First-principles data

Cu2BeGeS4 in I-42m, electrons by r2SCAN + spin-orbit coupling (remark: The undoped crystal's own electrons and holes change the coefficient by 10 μV/K or more up to 10¹⁸ per cm³ at 600 K and up to 10¹⁹ at 900 K, and the second set's often at heavier doping and lower temperature too. Those values hang on the gap, and on giving electrons and holes the same relaxation time. r2SCAN usually makes a gap too narrow. HSE06 gives these bands a gap of 1.53 eV) -> Seebeck coefficient at 900 K and a carrier concentration of 1e+18 cm⁻³ -224 μV/K, Seebeck coefficient at 900 K and a carrier concentration of 1e+19 cm⁻³ -403 μV/K, Seebeck coefficient at 900 K and a carrier concentration of 1e+20 cm⁻³ -251 μV/K, Seebeck coefficient at 900 K and a carrier concentration of 1e+21 cm⁻³ -102 μV/K
Ca₃MgO₄ in No. 47, positive charge carriers (holes) by r2SCAN + spin-orbit coupling -> Seebeck coefficient at 900 K and a carrier concentration of 1e+18 cm⁻³ 812 μV/K, Seebeck coefficient at 900 K and a carrier concentration of 1e+19 cm⁻³ 613 μV/K, Seebeck coefficient at 900 K and a carrier concentration of 1e+20 cm⁻³ 416 μV/K, Seebeck coefficient at 900 K and a carrier concentration of 1e+21 cm⁻³ 226 μV/K
ZnGaAlTe3Se in P1, holes by HSE06 + spin-orbit coupling -> Seebeck coefficient at 900 K and a carrier concentration of 1e+18 cm⁻³ 640 μV/K, Seebeck coefficient at 900 K and a carrier concentration of 1e+19 cm⁻³ 443 μV/K, Seebeck coefficient at 900 K and a carrier concentration of 1e+20 cm⁻³ 260 μV/K, Seebeck coefficient at 900 K and a carrier concentration of 1e+21 cm⁻³ 118 μV/K
MgCd₂O₃ in No. 164, positive charge carriers (holes) by r2SCAN + spin-orbit coupling (remark: The undoped crystal's own electrons and holes change the coefficient by 10 μV/K or more up to 10¹⁸ per cm³ at 900 K, and the second set's often at heavier doping and lower temperature too. Those values hang on the gap, and on giving electrons and holes the same relaxation time. r2SCAN usually makes a gap too narrow. HSE06 gives these bands a gap of 2.08 eV) -> Seebeck coefficient at 900 K and a carrier concentration of 1e+18 cm⁻³ 826 μV/K, Seebeck coefficient at 900 K and a carrier concentration of 1e+19 cm⁻³ 689 μV/K, Seebeck coefficient at 900 K and a carrier concentration of 1e+20 cm⁻³ 491 μV/K, Seebeck coefficient at 900 K and a carrier concentration of 1e+21 cm⁻³ 293 μV/K
scandium carbodiimide in No. 167, n-type conduction by r2SCAN + spin-orbit coupling -> Seebeck coefficient at 900 K and a carrier concentration of 1e+18 cm⁻³ -848 μV/K, Seebeck coefficient at 900 K and a carrier concentration of 1e+19 cm⁻³ -650 μV/K, Seebeck coefficient at 900 K and a carrier concentration of 1e+20 cm⁻³ -452 μV/K, Seebeck coefficient at 900 K and a carrier concentration of 1e+21 cm⁻³ -254 μV/K
Cs2S2 in Immm, electrons by r2SCAN + spin-orbit coupling -> Seebeck coefficient at 900 K and a carrier concentration of 1e+18 cm⁻³ -657 μV/K, Seebeck coefficient at 900 K and a carrier concentration of 1e+19 cm⁻³ -459 μV/K, Seebeck coefficient at 900 K and a carrier concentration of 1e+20 cm⁻³ -265 μV/K, Seebeck coefficient at 900 K and a carrier concentration of 1e+21 cm⁻³ -102 μV/K
γ-P3N5 in Imm2, holes by HSE06 + spin-orbit coupling -> Seebeck coefficient at 900 K and a carrier concentration of 1e+18 cm⁻³ 767 μV/K, Seebeck coefficient at 900 K and a carrier concentration of 1e+19 cm⁻³ 569 μV/K, Seebeck coefficient at 900 K and a carrier concentration of 1e+20 cm⁻³ 371 μV/K, Seebeck coefficient at 900 K and a carrier concentration of 1e+21 cm⁻³ 178 μV/K
ordered PbZr₀.₇₅Ti₀.₂₅O₃ in No. 1, positive charge carriers (holes) by HSE06 + spin-orbit coupling -> Seebeck coefficient at 900 K and a carrier concentration of 1e+18 cm⁻³ 698 μV/K, Seebeck coefficient at 900 K and a carrier concentration of 1e+19 cm⁻³ 500 μV/K, Seebeck coefficient at 900 K and a carrier concentration of 1e+20 cm⁻³ 303 μV/K, Seebeck coefficient at 900 K and a carrier concentration of 1e+21 cm⁻³ 116 μV/K
rhombohedral barium cerate, positive charge carriers (holes) by HSE06 + spin-orbit coupling -> Seebeck coefficient at 900 K and a carrier concentration of 1e+18 cm⁻³ 785 μV/K, Seebeck coefficient at 900 K and a carrier concentration of 1e+19 cm⁻³ 587 μV/K, Seebeck coefficient at 900 K and a carrier concentration of 1e+20 cm⁻³ 392 μV/K, Seebeck coefficient at 900 K and a carrier concentration of 1e+21 cm⁻³ 217 μV/K
ordered AgAlTe₀.₅Se₁.₅ in No. 5, n-type conduction by r2SCAN + spin-orbit coupling -> Seebeck coefficient at 900 K and a carrier concentration of 1e+18 cm⁻³ -410 μV/K, Seebeck coefficient at 900 K and a carrier concentration of 1e+19 cm⁻³ -221 μV/K, Seebeck coefficient at 900 K and a carrier concentration of 1e+20 cm⁻³ -80 μV/K
kotoite-type cadmium orthoborate, positive charge carriers (holes) by HSE06 + spin-orbit coupling -> Seebeck coefficient at 900 K and a carrier concentration of 1e+18 cm⁻³ 730 μV/K, Seebeck coefficient at 900 K and a carrier concentration of 1e+19 cm⁻³ 532 μV/K, Seebeck coefficient at 900 K and a carrier concentration of 1e+20 cm⁻³ 337 μV/K, Seebeck coefficient at 900 K and a carrier concentration of 1e+21 cm⁻³ 162 μV/K
AgHg₂AlS₄ in No. 121, positive charge carriers (holes) by r2SCAN + spin-orbit coupling (remark: The undoped crystal's own electrons and holes change the coefficient by 10 μV/K or more up to 10¹⁹ per cm³ at 900 K, and the second set's often at heavier doping and lower temperature too. Those values, of which some even have their sign reversed, hang on the gap, and on giving electrons and holes the same relaxation time. r2SCAN usually makes a gap too narrow. HSE06 gives these bands a gap of 1.55 eV) -> Seebeck coefficient at 900 K and a carrier concentration of 1e+18 cm⁻³ -107 μV/K, Seebeck coefficient at 900 K and a carrier concentration of 1e+19 cm⁻³ 572 μV/K, Seebeck coefficient at 900 K and a carrier concentration of 1e+20 cm⁻³ 413 μV/K, Seebeck coefficient at 900 K and a carrier concentration of 1e+21 cm⁻³ 215 μV/K
LaTiNbO₆ in No. 5, positive charge carriers (holes) by HSE06 + spin-orbit coupling -> Seebeck coefficient at 900 K and a carrier concentration of 1e+18 cm⁻³ 842 μV/K, Seebeck coefficient at 900 K and a carrier concentration of 1e+19 cm⁻³ 644 μV/K, Seebeck coefficient at 900 K and a carrier concentration of 1e+20 cm⁻³ 446 μV/K, Seebeck coefficient at 900 K and a carrier concentration of 1e+21 cm⁻³ 252 μV/K
zinc-blende Ge₀.₅Si₀.₅, positive charge carriers (holes) by r2SCAN + spin-orbit coupling (remark: The undoped crystal's own electrons and holes change the coefficient by 10 μV/K or more up to 10¹⁹ per cm³ at 900 K, and the second set's often at heavier doping and lower temperature too. Those values hang on the gap, and on giving electrons and holes the same relaxation time. r2SCAN usually makes a gap too narrow. HSE06 gives these bands a gap of 1.04 eV) -> Seebeck coefficient at 900 K and a carrier concentration of 1e+18 cm⁻³ 197 μV/K, Seebeck coefficient at 900 K and a carrier concentration of 1e+19 cm⁻³ 404 μV/K, Seebeck coefficient at 900 K and a carrier concentration of 1e+20 cm⁻³ 234 μV/K, Seebeck coefficient at 900 K and a carrier concentration of 1e+21 cm⁻³ 88 μV/K
potassium lanthanum sulfide in No. 166, positive charge carriers (holes) by r2SCAN + spin-orbit coupling -> Seebeck coefficient at 900 K and a carrier concentration of 1e+18 cm⁻³ 868 μV/K, Seebeck coefficient at 900 K and a carrier concentration of 1e+19 cm⁻³ 669 μV/K, Seebeck coefficient at 900 K and a carrier concentration of 1e+20 cm⁻³ 472 μV/K, Seebeck coefficient at 900 K and a carrier concentration of 1e+21 cm⁻³ 280 μV/K
BaSr₂As₂ in No. 164, positive charge carriers (holes) by HSE06 + spin-orbit coupling -> Seebeck coefficient at 900 K and a carrier concentration of 1e+18 cm⁻³ 799 μV/K, Seebeck coefficient at 900 K and a carrier concentration of 1e+19 cm⁻³ 600 μV/K, Seebeck coefficient at 900 K and a carrier concentration of 1e+20 cm⁻³ 402 μV/K, Seebeck coefficient at 900 K and a carrier concentration of 1e+21 cm⁻³ 204 μV/K
CuInSnS₄ thiospinel in No. 74, positive charge carriers (holes) by r2SCAN + spin-orbit coupling (remark: The undoped crystal's own electrons and holes change the coefficient by 10 μV/K or more up to 10¹⁸ per cm³ at 600 K and up to 10¹⁹ at 900 K, and the second set's often at heavier doping and lower temperature too. Those values, of which some even have their sign reversed, hang on the gap, and on giving electrons and holes the same relaxation time. r2SCAN usually makes a gap too narrow. HSE06 gives these bands a gap of 1.32 eV) -> Seebeck coefficient at 900 K and a carrier concentration of 1e+18 cm⁻³ -215 μV/K, Seebeck coefficient at 900 K and a carrier concentration of 1e+19 cm⁻³ 180 μV/K, Seebeck coefficient at 900 K and a carrier concentration of 1e+20 cm⁻³ 405 μV/K, Seebeck coefficient at 900 K and a carrier concentration of 1e+21 cm⁻³ 215 μV/K
ScSe2 in C2/m, electrons by r2SCAN + spin-orbit coupling -> Seebeck coefficient at 900 K and a carrier concentration of 1e+18 cm⁻³ -690 μV/K, Seebeck coefficient at 900 K and a carrier concentration of 1e+19 cm⁻³ -498 μV/K, Seebeck coefficient at 900 K and a carrier concentration of 1e+20 cm⁻³ -303 μV/K, Seebeck coefficient at 900 K and a carrier concentration of 1e+21 cm⁻³ -130 μV/K
berlinite (AlPO4) in P3121, electrons by r2SCAN + spin-orbit coupling -> Seebeck coefficient at 900 K and a carrier concentration of 1e+18 cm⁻³ -549 μV/K, Seebeck coefficient at 900 K and a carrier concentration of 1e+19 cm⁻³ -352 μV/K, Seebeck coefficient at 900 K and a carrier concentration of 1e+20 cm⁻³ -168 μV/K
lithium fluoroborate in No. 152, positive charge carriers (holes) by r2SCAN + spin-orbit coupling (remark: The holes are so heavy that they may hop rather than move in bands, which the calculation assumes) -> Seebeck coefficient at 900 K and a carrier concentration of 1e+18 cm⁻³ 971 μV/K, Seebeck coefficient at 900 K and a carrier concentration of 1e+19 cm⁻³ 773 μV/K, Seebeck coefficient at 900 K and a carrier concentration of 1e+20 cm⁻³ 574 μV/K, Seebeck coefficient at 900 K and a carrier concentration of 1e+21 cm⁻³ 376 μV/K
malayaite (CaSnSiO₅), positive charge carriers (holes) by HSE06 + spin-orbit coupling -> Seebeck coefficient at 900 K and a carrier concentration of 1e+18 cm⁻³ 783 μV/K, Seebeck coefficient at 900 K and a carrier concentration of 1e+19 cm⁻³ 584 μV/K, Seebeck coefficient at 900 K and a carrier concentration of 1e+20 cm⁻³ 386 μV/K, Seebeck coefficient at 900 K and a carrier concentration of 1e+21 cm⁻³ 186 μV/K
2H-PbI2 in P-3m1, holes by HSE06 + spin-orbit coupling -> Seebeck coefficient at 900 K and a carrier concentration of 1e+18 cm⁻³ 736 μV/K, Seebeck coefficient at 900 K and a carrier concentration of 1e+19 cm⁻³ 539 μV/K, Seebeck coefficient at 900 K and a carrier concentration of 1e+20 cm⁻³ 346 μV/K, Seebeck coefficient at 900 K and a carrier concentration of 1e+21 cm⁻³ 174 μV/K
AgVF6 in C2/m, electrons by r2SCAN + spin-orbit coupling (remark: The undoped crystal's own electrons and holes change the coefficient by 10 μV/K or more up to 10¹⁸ per cm³ at 600 K and up to 10²⁰ at 900 K, and the second set's often at heavier doping and lower temperature too. Those values, of which some even have their sign reversed, hang on the gap, and on giving electrons and holes the same relaxation time. r2SCAN usually makes a gap too narrow. HSE06 gives these bands a gap of 2.10 eV; The electrons are so heavy that they may hop rather than move in bands, which the calculation assumes) -> Seebeck coefficient at 900 K and a carrier concentration of 1e+18 cm⁻³ 505 μV/K, Seebeck coefficient at 900 K and a carrier concentration of 1e+19 cm⁻³ 180 μV/K, Seebeck coefficient at 900 K and a carrier concentration of 1e+20 cm⁻³ -469 μV/K, Seebeck coefficient at 900 K and a carrier concentration of 1e+21 cm⁻³ -302 μV/K
Ba3SrSb2O9 in P-1, holes by HSE06 + spin-orbit coupling (remark: The holes are so heavy that they may hop rather than move in bands, which the calculation assumes) -> Seebeck coefficient at 900 K and a carrier concentration of 1e+18 cm⁻³ 827 μV/K, Seebeck coefficient at 900 K and a carrier concentration of 1e+19 cm⁻³ 629 μV/K, Seebeck coefficient at 900 K and a carrier concentration of 1e+20 cm⁻³ 431 μV/K, Seebeck coefficient at 900 K and a carrier concentration of 1e+21 cm⁻³ 234 μV/K
Zn4OS3 in P-43m, holes by r2SCAN + spin-orbit coupling -> Seebeck coefficient at 900 K and a carrier concentration of 1e+18 cm⁻³ 788 μV/K, Seebeck coefficient at 900 K and a carrier concentration of 1e+19 cm⁻³ 590 μV/K, Seebeck coefficient at 900 K and a carrier concentration of 1e+20 cm⁻³ 393 μV/K, Seebeck coefficient at 900 K and a carrier concentration of 1e+21 cm⁻³ 208 μV/K
Y2CrO6 in C2/c, electrons by r2SCAN + spin-orbit coupling (remark: The electrons are so heavy that they may hop rather than move in bands, which the calculation assumes) -> Seebeck coefficient at 900 K and a carrier concentration of 1e+18 cm⁻³ -860 μV/K, Seebeck coefficient at 900 K and a carrier concentration of 1e+19 cm⁻³ -661 μV/K, Seebeck coefficient at 900 K and a carrier concentration of 1e+20 cm⁻³ -463 μV/K, Seebeck coefficient at 900 K and a carrier concentration of 1e+21 cm⁻³ -268 μV/K
CsCl-type quicklime, positive charge carriers (holes) by HSE06 + spin-orbit coupling -> Seebeck coefficient at 900 K and a carrier concentration of 1e+18 cm⁻³ 764 μV/K, Seebeck coefficient at 900 K and a carrier concentration of 1e+19 cm⁻³ 566 μV/K, Seebeck coefficient at 900 K and a carrier concentration of 1e+20 cm⁻³ 369 μV/K, Seebeck coefficient at 900 K and a carrier concentration of 1e+21 cm⁻³ 192 μV/K
olivine-type CaYGaO4 in Pnma, electrons by HSE06 + spin-orbit coupling -> Seebeck coefficient at 900 K and a carrier concentration of 1e+18 cm⁻³ -534 μV/K, Seebeck coefficient at 900 K and a carrier concentration of 1e+19 cm⁻³ -337 μV/K, Seebeck coefficient at 900 K and a carrier concentration of 1e+20 cm⁻³ -156 μV/K
ordered ZnGe₀.₅Si₀.₅N₂ in No. 121, n-type conduction by HSE06 + spin-orbit coupling -> Seebeck coefficient at 900 K and a carrier concentration of 1e+18 cm⁻³ -476 μV/K, Seebeck coefficient at 900 K and a carrier concentration of 1e+19 cm⁻³ -281 μV/K, Seebeck coefficient at 900 K and a carrier concentration of 1e+20 cm⁻³ -113 μV/K
tin(IV) selenite in No. 14, positive charge carriers (holes) by r2SCAN + spin-orbit coupling -> Seebeck coefficient at 900 K and a carrier concentration of 1e+18 cm⁻³ 787 μV/K, Seebeck coefficient at 900 K and a carrier concentration of 1e+19 cm⁻³ 589 μV/K, Seebeck coefficient at 900 K and a carrier concentration of 1e+20 cm⁻³ 391 μV/K, Seebeck coefficient at 900 K and a carrier concentration of 1e+21 cm⁻³ 199 μV/K
barium disilicate in No. 62, positive charge carriers (holes) by r2SCAN + spin-orbit coupling (remark: The holes are so heavy that they may hop rather than move in bands, which the calculation assumes) -> Seebeck coefficient at 900 K and a carrier concentration of 1e+18 cm⁻³ 865 μV/K, Seebeck coefficient at 900 K and a carrier concentration of 1e+19 cm⁻³ 667 μV/K, Seebeck coefficient at 900 K and a carrier concentration of 1e+20 cm⁻³ 468 μV/K, Seebeck coefficient at 900 K and a carrier concentration of 1e+21 cm⁻³ 272 μV/K
BiSbTe in No. 62, positive charge carriers (holes) by HSE06 + spin-orbit coupling -> Seebeck coefficient at 900 K and a carrier concentration of 1e+18 cm⁻³ -36 μV/K, Seebeck coefficient at 900 K and a carrier concentration of 1e+19 cm⁻³ -32 μV/K, Seebeck coefficient at 900 K and a carrier concentration of 1e+20 cm⁻³ 10 μV/K, Seebeck coefficient at 900 K and a carrier concentration of 1e+21 cm⁻³ 59 μV/K